First-principles data

1. initially bare Ru(0001), after adsorbing 15.9 F per nm², reaction 1/2 F2(g) → F(surface), 0.76 nm² cell: RPBE//r2SCAN+rVV10 (remark: r2SCAN+rVV10 missed its lab check) mean reaction energy (from zero up to this coverage) -2.21 eV, mean reaction energy (from 11.9 per nm² up to this coverage) -1.24 eV
2. Ag_4 on O-terminated TiN(111), O filling every site of the next N layer, most favorable adsorption geometry found, cluster unreacted with the surface: RPBE (remark: the same calculation in r2SCAN+rVV10 missed its lab check; a cluster changed between flat and heaped in this method; an idealized termination) binding energy per atom against isolated adatoms (positive if bound) 0.59 eV, energy to detach one atom as an isolated adatom 0.34 eV, energy per atom relative to the bulk metal 0.90 eV, binding energy per atom against free atoms (positive if bound) 1.12 eV, energy to split into adsorbed clusters of 2 and 2 atoms 0.99 eV
3. CH3C(C)CH2* → CH2CC* + CH3* on the Mo/N-terminated β-Mo2N(001) surface: rev-vdW-DF2 (remark: this method missed its lab check) activation barrier from the adsorbed reactant 0.99 eV
4. gas-phase dissociative ionization e⁻ + Mo(Me-amd) → Mo + Me-amd⁺ (rearranged) + 2 e⁻, Me-amd: N,N'-dimethylacetamidinato: r2SCAN-D4//ωB97X-D3(BJ) (remark: not checked against measurements) thermochemical threshold energy at 0 K 10.74 eV
5. SiCl2* → SiCl* + Cl* on Mo(321): r2SCAN+rVV10//rev-vdW-DF2 (remark: the same calculation in rev-vdW-DF2 missed its lab check; no saddle, as the path falls straight to the products; a reactant or product has no intact minimum; further bonds break past the saddle) energy of the proposed path's top relative to the gas-phase reactant -4.46 eV
6. SrF2(111), top Sr atom (originally bonded to 7 F) carrying 2 CH3 (the surface has 2 F fewer), 1.29 nm² cell: r2SCAN+rVV10 Bader charge of the Sr atom 1.68 e, total Bader charge of the ligands -1.59 e, outward displacement of the Sr atom 0.01 Å, length of the Sr atom's shortest bond to the surface 2.47 Å, number of the Sr atom's remaining bonds to the surface 5
7. hydroxylated monoclinic ZrO2(-111), with 4.5 bridging OH per nm², reaction O-H* + Ru(tmm)(CO)3 → O-Ru(CO)3(tmm·H)* (Ru(tmm)(CO)3 = tricarbonyl(trimethylenemethane)ruthenium) at a full inhibitor layer of butanethiol (bound by BuSH + OH* → C4H9S* + H2O; 3.0 per nm²), less one molecule per cell,, 1.33 nm² cell: rev-vdW-DF2//r2SCAN+rVV10 (remark: not checked against measurements; an unconfirmed saddle) transition-state energy (relative to the separated reactants) 0.68 eV, activation barrier (from the adsorbed state) 1.50 eV, shift of the transition-state energy by the inhibitor (inhibited less uninhibited surface, each at its best site) 0.29 eV
8. monoclinic InGaZnO4 (P2/m), Al-F pair (Al_Ga–F_i), Ga and Zn ordered in rows, charge +2, spin 3/2, about C1 symmetry, nucleus: O with 1 Ga at 1.91 Å and 2 Zn at 2.04 Å, 5.87 Å from the atom with the most spin: PBEsol on HSE06 geometries isotropic ¹⁷O hyperfine coupling a -7.42 MHz, axial ¹⁷O hyperfine coupling b (A∥ = a + 2b) -23.5 MHz, quadrupole coupling eQVzz/h of ¹⁷O -5.39 MHz, net spin on the atom (in its Voronoi cell) 0.456 electrons
9. gas-phase silyl group transfer between Ti(CH3)Cl3 and Si2H6 producing Ti(SiH3)Cl3 and SiH3CH3: ωB97X-D3(BJ) Ti-C distance (reacting bond in the first reactant) 2.01 Å, Ti-C Mayer bond order (reacting bond in the first reactant) 1.20, Hirshfeld charge on the Ti in the first reactant 0.45 e, Si-Si distance (reacting bond in the second reactant) 2.33 Å, Si-Si Mayer bond order (reacting bond in the second reactant) 0.95, Hirshfeld charge on the Si at the reaction site in the second reactant 0.2 e
10. gas-phase reaction [Sn(OEt)2]2 → 2 Sn(OEt)2: ωB97M(2)//PBE0-D3(BJ) (remark: not checked against measurements) dissociation enthalpy at 298 K 170.8 kJ/mol
11. α-cristobalite SiO2(101) terminated by 4.9 non-geminal single silanol groups per nm², reaction O-Zr(C5H5)(NMe2)2* + O3 → O-Zr(NMe2)2(C5H5O3)* (oxidant's insertion; following O-H* + ZrCp(NMe2)3 → O-Zr(C5H5)(NMe2)2* + HNMe2; the grafted Zr is bonded to one O of the surface), cell cross-section 1.63 nm² parallel to the surface: r2SCAN+rVV10 C-O distance at the transition state (a bond that the reaction forms, shorter of two) 1.68 Å, C-O distance at the transition state (a bond that the reaction forms, longer of two) 2.68 Å, lower bound on the transition state's imaginary frequency 247 cm-1
12. amorphous In-Ga-Zn oxide (In:Ga:Zn = 1:3:6), O atom (neighbours Ga at 1.87 Å (which has 3 O), Ga at 1.96 Å (5 O), Zn at 2.19 Å (4 O), In at 2.32 Å (6 O); 4.8 Å from the defect) at an O vacancy holding one H (charge 0; as H on metal; the missing O was bonded to 1 Ga and 3 Zn; nearest metals Ga at 1.8 Å, Zn at 1.9 Å, Zn at 2.2 Å, Zn at 2.7 Å and Zn at 3.3 Å): LAK on r2SCAN geometries (remark: not checked against measurements; a learned potential made the glass; this form is never the stable one in HSE06) isotropic ¹⁷O hyperfine coupling -43.9 MHz, principal ¹⁷O hyperfine value (smallest in size) -33.7 MHz, principal ¹⁷O hyperfine value (middle in size) -33.9 MHz, principal ¹⁷O hyperfine value (largest in size) -64.2 MHz
13. amorphous Si3N4 with 4.3 NH2 and 4.3 NH per 100 Å² of surface, ethanol adsorbed, cell footprint 1.16 nm²: r2SCAN+rVV10 (remark: one patch of a glass that a learned potential made; the slab has a lower form) shortest distance from the molecule's H to the surface's N 1.91 Å, shortest distance from the molecule's O to the surface's H 2.01 Å, net Bader charge of the adsorbed molecule -0.04 e
14. H at an interstitial site in amorphous In-Ga oxide (In:Ga = 1:2 at. ratio), E_F at CBM, ½H2 as reference state, 180-atom structure no. 4: HISS (remark: a learned potential made the glass; not checked against measurements) formation energy at the most stable site (charge +1) -0.82 eV, formation energy at the most stable site (charge -1, counting only the hydride at -1) 0.01 eV
15. 4H-SiC, B interstitial defect (B_i), 4H polytype, charge 0, spin 1/2, about Cs symmetry, nucleus: C with 1 B at 1.39 Å and 2 Si at 1.77 Å, with the most spin: r2SCAN on HSE06 geometries (remark: this charge is never the stable one; in a test radical the isotropic part was over 25% off the all-electron value) isotropic ¹³C hyperfine coupling a 92.1 MHz, axial ¹³C hyperfine coupling b (A∥ = a + 2b) 45.7 MHz
16. gaseous Ti(N(CH3)2)Br3: ωB97X-D3(BJ) dipole moment 4.40 D